Se-doped Si (Fd-3m, 3.12 at.% substitutional Se, 1.5×10²¹ cm⁻³), periodic dopants in the neutral charge state, lattice vectors of the r2SCAN-relaxed undoped host, spin-orbit effects omitted / HSE06 on r2SCAN geometries (remark: not checked against measurements; its carriers are neither clearly free nor bound) / calculated mean energy of the impurity band in the gap (above the valence band edge) 1.02 eV / calculated bottom of the impurity band in the gap (above the valence band edge) 0.54 eV / calculated top of the impurity band in the gap (above the valence band edge) 1.42 eV / filling of the impurity band in the gap 100 % / share on Se of the impurity band in the gap 12 % / share on Se's neighbors of the impurity band in the gap 32 %
SiGe (F-43m) with O on 3.12% of the Ge sites (7.3×10²⁰ cm⁻³), ordered alloy, periodic array of neutral dopants, at the undoped r2SCAN lattice, site symmetry mm2, no spin-orbit coupling / HSE06 on r2SCAN geometries (remark: not checked against measurements) / calculated mean energy of the impurity band in the gap (above the valence band edge) 0.77 eV / calculated bottom of the impurity band in the gap (above the valence band edge) 0.54 eV / calculated top of the impurity band in the gap (above the valence band edge) 1.04 eV / filling of the impurity band in the gap 0.0 % / share on O of the impurity band in the gap 2 % / share on O's neighbors of the impurity band in the gap 42 %
S-substituted In<sub>2</sub>O<sub>3</sub> (Ia-3, 1.04% of O atoms replaced, dopant density 4.8×10²⁰ cm⁻³), periodic dopants in the neutral charge state, lattice vectors of the r2SCAN-relaxed undoped host, spin-orbit effects omitted / TASK on r2SCAN geometries (remark: not checked against measurements) / calculated mean energy of the impurity band in the gap (above the valence band edge) 0.34 eV / calculated bottom of the impurity band in the gap (above the valence band edge) 0.24 eV / calculated top of the impurity band in the gap (above the valence band edge) 0.44 eV / filling of the impurity band in the gap 100 % / share on S of the impurity band in the gap 23 % / share on S's neighbors of the impurity band in the gap 7 %
oxygen-doped germanium (Fd-3m) with a substitutional dopant concentration of 6.8×10²⁰ cm⁻³ (1.56 at.%), periodic array of neutral dopants, at the undoped r2SCAN lattice, site symmetry mm2, no spin-orbit coupling, conduction band edge taken at L / TASK on r2SCAN geometries (remark: not checked against measurements; another form is close in energy, and other methods may prefer it; its carriers are neither clearly free nor bound; the valence band edge is ill-defined) / calculated mean energy of the impurity band in the gap (above the valence band edge) 0.19 eV / calculated bottom of the impurity band in the gap (above the valence band edge) -0.09 eV / calculated top of the impurity band in the gap (above the valence band edge) 0.49 eV / filling of the impurity band in the gap 2 % / share on O of the impurity band in the gap 3 % / share on O's neighbors of the impurity band in the gap 38 %
BAs (F-43m) with Cd on 1.56% of the B sites (5.7×10²⁰ cm⁻³), periodic array of neutral dopants, at the undoped r2SCAN lattice, no spin-orbit coupling / LAK on r2SCAN geometries (remark: not checked against measurements; its carriers are neither clearly free nor bound; the valence band edge is ill-defined) / calculated mean energy of the impurity band in the gap (above the valence band edge) 0.14 eV / calculated bottom of the impurity band in the gap (above the valence band edge) 0.00 eV / calculated top of the impurity band in the gap (above the valence band edge) 0.33 eV / filling of the impurity band in the gap 65 % / share on Cd of the impurity band in the gap 12 % / share on Cd's neighbors of the impurity band in the gap 26 %
heavily doped InSb (F-43m) with 1.56% substitution of Sb by O ([O] = 2.3×10²⁰ cm⁻³), without spin-orbit coupling, r2SCAN+rVV10 cell size and shape kept as before doping, periodically spaced neutral dopants / LAK on r2SCAN geometries (remark: not checked against measurements) / calculated mean energy of the impurity band in the gap (above the valence band edge) 0.29 eV / calculated bottom of the impurity band in the gap (above the valence band edge) 0.00 eV / calculated top of the impurity band in the gap (above the valence band edge) 0.40 eV / filling of the impurity band in the gap 50 % / share on O of the impurity band in the gap 4 % / share on O's neighbors of the impurity band in the gap 27 %
ZnO:Ta (P63mc, [Ta] = 2.6×10²¹ cm⁻³, 6.25% of Zn sites), periodic charge-neutral dopants, lattice of the undoped crystal from r2SCAN, site point group 1, no spin-orbit coupling / TASK on r2SCAN geometries (remark: not checked against measurements; the host is distorted throughout the cell; another form is close in energy, and other methods may prefer it; its carriers are neither clearly free nor bound) / calculated mean energy of the impurity band in the gap (above the valence band edge) 1.75 eV / calculated bottom of the impurity band in the gap (above the valence band edge) 1.02 eV / calculated top of the impurity band in the gap (above the valence band edge) 2.00 eV / filling of the impurity band in the gap 100 % / share on Ta of the impurity band in the gap 4 % / share on Ta's neighbors of the impurity band in the gap 2 %
4H-SiC (P63mc) with O on 2.78% of the C sites (1.3×10²¹ cm⁻³), periodic array of neutral dopants, site beside 4 Si (quasi-cubic), at the undoped r2SCAN lattice, site symmetry m, no spin-orbit coupling / HSE06 on r2SCAN geometries (remark: not checked against measurements; another form is close in energy, and other methods may prefer it) / calculated mean energy of the impurity band in the gap (above the valence band edge) 1.27 eV / calculated bottom of the impurity band in the gap (above the valence band edge) 1.03 eV / calculated top of the impurity band in the gap (above the valence band edge) 1.39 eV / filling of the impurity band in the gap 100 % / share on O of the impurity band in the gap 17 % / share on O's neighbors of the impurity band in the gap 39 %
substitutionally Si-doped MgZnO<sub>2</sub> (Pmc21, 12.5% of Zn sites, 2.6×10²¹ cm⁻³), ordered alloy, periodic neutral dopants, undoped r2SCAN lattice, site symmetry m, no SOC / TASK on r2SCAN geometries (remark: not checked against measurements; the host is distorted throughout the cell; the valence band edge is ill-defined) / calculated mean energy of the impurity band in the gap (above the valence band edge) 2.48 eV / calculated bottom of the impurity band in the gap (above the valence band edge) 2.04 eV / calculated top of the impurity band in the gap (above the valence band edge) 2.63 eV / filling of the impurity band in the gap 100 % / share on Si of the impurity band in the gap 1 % / share on Si's neighbors of the impurity band in the gap 2 %
heavily doped AlSb (F-43m) with 1.56% substitution of Al by C ([C] = 2.7×10²⁰ cm⁻³), without spin-orbit coupling, r2SCAN+rVV10 cell size and shape kept as before doping, periodically spaced neutral dopants / r²SCAN (remark: not checked against measurements) / calculated mean energy of the impurity band in the gap (above the valence band edge) 0.65 eV / calculated bottom of the impurity band in the gap (above the valence band edge) 0.32 eV / calculated top of the impurity band in the gap (above the valence band edge) 0.74 eV / filling of the impurity band in the gap 51 % / share on C of the impurity band in the gap 16 % / share on C's neighbors of the impurity band in the gap 47 %
InGaZnO4 (R3m) with I on 2.78% of the O sites (1.4×10²¹ cm⁻³), crystal with Ga and Zn in separate layers, periodic array of neutral dopants, site beside 1 Ga and 3 Zn, at the undoped r2SCAN lattice, no spin-orbit coupling / HSE06 on r2SCAN geometries (remark: not checked against measurements; the valence band edge is ill-defined) / calculated mean energy of the impurity band in the gap (above the valence band edge) 0.20 eV / calculated bottom of the impurity band in the gap (above the valence band edge) 0.07 eV / calculated top of the impurity band in the gap (above the valence band edge) 0.30 eV / filling of the impurity band in the gap 100 % / share on I of the impurity band in the gap 36 % / share on I's neighbors of the impurity band in the gap 7 %